When an osmium interstitial (Os_i) in diamond cubic Si (charge -1, spin 1/2, about D2d symmetry, nucleus: Si with 4 Si at 2.35 to 2.36 Å, 5.95 Å from the atom with the most spin, mean of 4 alike) is calculated with r2SCAN on HSE06 geometries, the spin density integrated over the atom's Voronoi cell is -0.002 electrons.